compound  case  functional  remark  result
bilayer of GaSe-type GaInS2 (S-In-Ga-S from the bottom) on SnSe2 in AbC AbbA stacking  stacking order: bottom → top, anions: uppercase, in-plane lattices: strained to match  optB86b-vdW  not checked against measurements  valence-band maximum (VBM) vs. vacuum above the slab -5.698 eV; E_CBM − E_vac (top side) -5.047 eV
amorphous InGaZnO_x (In/Ga/Zn molar ratio 1/2/1)  Ga atom (with a share of the trapped electrons; neighbours O at 1.92, 1.92 and 1.99 Å; nearest metal In at 2.72 Å; 2.61 Å from the defect) at interstitial H (charge -1; as a hydroxyl; nearest metals Ga at 2.3 Å, Ga at 2.4 Å, In at 2.5 Å, Ga at 2.6 Å and In at 2.9 Å)  LAK ΔSCF on r2SCAN geometries  not checked against measurements; a learned potential made the glass; metals trap two of the electrons, and in HSE06 such forms are almost never as stable as charge +1; includes a lasting rearrangement of the glass; without the cell's charged background, about 0.2 eV higher per unit of positive charge  Ga 2p chemical shift in binding energy, referenced to the average of all Ga sites in the defect-free film -0.03 eV